DFT results

SCAN run on GaO₈V₃ (space group Cm), spin polarisation off (remark: doubtful: it includes the strain energy of another functional's geometry) finished: total energy referenced to the ferromagnetically initialised calculation = 171.3 meV per V atom